DFT results

With r2SCAN, we obtain for the hafnium zirconium carbide HfZr2C3 [P3m1] (remark: without LO-TO splitting) a maximum zone-center phonon frequency (no LO-TO splitting) of 676 cm-1.
Calculations on ordered ZnSe0.125Te0.875 [P-42m] with PET-MAD-S 1.6 (machine-learned potential) (remark: without LO-TO splitting) yield a maximum zone-center phonon frequency (no LO-TO splitting) of 203 cm-1.
With r2SCAN, we obtain for Hg2OTe [Cm] an atomic volume of 25 Å³ per atom.
Calculations on CaYSb [P4/nmm] with PET-OMat-S (machine-learned potential) (remark: without LO-TO splitting) yield a maximum zone-center phonon frequency (no LO-TO splitting) of 179 cm-1.
Calculations on Rb2SbF5 (rubidium pentafluoroantimonate) [Cmcm] with LDA (remark: doubtful) yield a directional harmonic mean hole mass ⟨1/mh*⟩⁻¹ of 7.406 m0.
Calculations on MgPtAs [F-43m] with HSE03+SOC yield a lowest optical phonon frequency at Γ (imaginary shown as negative) of 108.5 cm-1.
Calculations on the bismuth aluminum selenide BiAlSe3 [R3m] with r²SCAN+D3(BJ) yield a lowest optical phonon frequency at Γ (imaginary shown as negative) of 48.33 cm-1.
With PBEsol, we obtain for HgTe (mercuric telluride) [P3221] a bulk modulus B0 of 32 GPa. When HgTe (zincblende, F-43m) is measured, the bulk modulus is 47.5 GPa (low-temperature limit).
Calculations on the tantalum nitride Ta4N3 [I4/mmm] (under uniaxial strain of +0.8% in the [001] direction) with HSE06 yield a lowest optical phonon frequency at Γ (imaginary shown as negative) of 78.53 cm-1.
Calculations on CaMnSi2O6 [R-3] with PBEsol (remark: doubtful) yield a directional harmonic mean hole mass ⟨1/mh*⟩⁻¹ of 4.635 m0.
With PBEsol+D3, we obtain for AuAlSeS [P-1] an electron effective mass m* of 0.23 m0.
Calculations on the Ta-Ni compound TaNi3 [Pm-3n] with PBEsol yield a formation energy per atom of -0.3 eV/atom.
Calculations on the zirconium gallium germanide Zr6GaGe [P-6m2] with PET-OMat-S (machine-learned potential) yield an atomic volume of 21 Å³ per atom.
With rVV10, we obtain for MoWS6 [P4cc] an atomic volume of 25 Å³ per atom.
With PBEsol, we obtain for ordered Cd0.25Hg0.5Mg0.25Te [I-4] (remark: without LO-TO splitting) a maximum zone-center phonon frequency (no LO-TO splitting) of 245 cm-1.
With LDA, we obtain for the lithium telluride Li3Te [Pm-3m] a D(E) averaged from about 0.2 eV below to about 0.2 eV above EF of 0.162 states/eV per atom.